Calculated properties

Task: estimate the PBEsol result for rock-salt LaP (Fm-3m) (-3% biaxial strain in the (001) plane).
Answer: lowest optical phonon frequency at Γ (imaginary shown as negative) 116.0 cm⁻¹

Task: estimate the PBEsol result for NaY2FeO6 (R-3).
Answer: lowest optical phonon frequency at Γ (imaginary shown as negative) 151.8 cm⁻¹

Task: estimate the PBEsol result for K3Cl2Br (I4/mmm) (ε = +3% along [110], all other strain components zero).
Answer: lowest optical phonon frequency at Γ (imaginary shown as negative) 40.05 cm⁻¹

Task: estimate the optB88-vdW result for Cd2SeTe (R3m).
Answer: lowest optical phonon frequency at Γ (imaginary shown as negative) 25.26 cm⁻¹

Task: estimate the PBE result for ZnTe (zinc telluride) (P6422).
Answer: lowest optical phonon frequency at Γ (imaginary shown as negative) 49.03 cm⁻¹

Q: What does PET-OMat-S+D3(BJ) (machine-learned potential) give for Zn2CdO3 (Cmc21) (+1% equibiaxial strain in (001))?
A: The lowest optical phonon frequency at Γ (imaginary shown as negative) is 74.66 cm⁻¹.

Task: estimate the PBE result for Sc2InAlN4 (P2/m).
Answer: lowest optical phonon frequency at Γ (imaginary shown as negative) 132.2 cm⁻¹, mean electronic dielectric constant ε_∞ 8.521 and mean long-wavelength refractive index 2.919

Q: What does PET-OMAD-S+D3(BJ) (machine-learned potential) give for InS (indium(II) sulfide) (P63/mmc)?
A: The lowest optical phonon frequency at Γ (imaginary shown as negative) is 24.06 cm⁻¹.